Computed values

Formula; Case; Method; Remark; Result
(100)-oriented Si0.5Ge0.5 with a bare surface (tilted dimers, p(2×2) superstructure); "surface Si atom (bonded to 3 Ge, and to F of the adsorbate; 0.5 Å below the adsorbate-free surface's top heavy atom) beside reacted SiF4 (split into F3Si (on Ge) and F (on Si)), coverage 0.82 × 10¹⁴ cm⁻²"; PBEsol ΔSCF on r2SCAN+rVV10 geometries; "its lab check passed, but had no case like this; one random arrangement of the alloy; other products may be lower"; "EB(Si 2p3/2) (adsorbate-free surface E_vac = 0, calibrated to one experimental line) 105.31 eV; Si 2p3/2 binding energy shift relative to the substrate peak 1.02 eV"
pristine TiN(100); Si atom (bonded to Ti of the surface) of intact adsorbed SiI4, coverage 0.86 × 10¹⁴ cm⁻²; PBEsol ΔSCF on r2SCAN+rVV10 geometries; "its lab check passed, but had no case like this; partly dissociated, with a bond stretched by over 18%; at best metastable, as a reacted form is lower"; EB(Si 2p3/2) (EF = 0, calibrated to one experimental line) 99.69 eV
beta-Si3N4 (0001) (clean surface); "surface Si atom (bonded to 3 N, and to Si of the adsorbate; 0.1 Å below the adsorbate-free surface's top heavy atom) beside the adsorbed product of the step SiCl3* → SiCl2* + Cl* (earlier: Si2Cl6 dissociates at its bond to SiCl3; SiCl3 = trichlorosilyl), coverage 0.67 × 10¹⁴ cm⁻²"; HSE06 ΔSCF on r2SCAN+rVV10 geometries; "its lab check passed, but had no case like this; the surface is metastable, as it has a lower form; the product may have lower forms"; "EB(Si 2p3/2) (adsorbate-free surface E_vac = 0, calibrated to one experimental line) 107.15 eV; Si 2p3/2 binding energy shift relative to the substrate peak 0.34 eV"
Ru(0001) with 1 ML of H in fcc sites; Si atom (bonded to 4 H, and to 3 Ru of the surface) of intact adsorbed SiH3, coverage 0.99 × 10¹⁴ cm⁻²; RPBE ΔSCF on r2SCAN+rVV10 geometries; "its lab check passed, but had no case like this; a bond of the surface opens"; EB(Si 2p3/2) (EF = 0, calibrated to one experimental line) 99.99 eV
F–Si(100)(2×1) with one Si–F bond per dimer atom; "Si atom (in SiH2; bonded to 2 H, and to F and Si of the surface) of reacted Si2H6 (split into H4Si (with no bond to the surface) and FH2Si (with F from the slab, on Si)), coverage 0.85 × 10¹⁴ cm⁻²"; r2SCAN ΔSCF on r2SCAN+rVV10 geometries; "its lab check passed, but had no case like this; other products may be lower"; "EB(Si 2p3/2) (adsorbate-free surface E_vac = 0, calibrated to one experimental line) 107.16 eV; Si 2p3/2 binding energy shift relative to the substrate peak 1.61 eV; initial-state contribution to the Si 2p3/2 core-level shift relative to the substrate peak 0.25 eV; final-state contribution to the Si 2p3/2 core-level shift relative to the substrate peak 1.36 eV"
adsorbate-free Pd(111); "Si atom (in SiH; bonded to H, and to 3 Pd of the surface) of reacted SiH4 (split into SiH (on Pd) and 3 × H (on Pd)), coverage 0.95 × 10¹⁴ cm⁻²"; PBEsol ΔSCF on r2SCAN+rVV10 geometries; "its lab check passed, but had no case like this; other products may be lower"; EB(Si 2p3/2) (EF = 0, calibrated to one experimental line) 99.60 eV
bare NiSi(010), in the setting Pnma, whose b is the shortest axis; "surface Si atom (bonded to 4 Ni and Si, and to N of the adsorbate; 0.1 Å above the adsorbate-free surface's top heavy atom) beside intact adsorbed SiH2(NHtBu)2, coverage 0.44 per nm²"; PBEsol ΔSCF on r2SCAN+rVV10 geometries; "its lab check passed, but had no case like this; the thin slab distorts; the surface is metastable, as it has a lower form"; "EB(Si 2p3/2) (EF = 0, calibrated to one experimental line) 100.08 eV; Si 2p3/2 binding energy shift relative to the substrate peak 0.32 eV"
clean α-Al2O3(1-102) surface; Si atom (bonded to 3 C and Cl) of intact adsorbed SiMe3Cl, coverage 0.82 × 10¹⁴ cm⁻²; r2SCAN ΔSCF on r2SCAN+rVV10 geometries; "its lab check passed, but had no case like this; at best metastable, as a reacted form is lower"; EB(Si 2p3/2) (adsorbate-free surface E_vac = 0, calibrated to one experimental line) 106.94 eV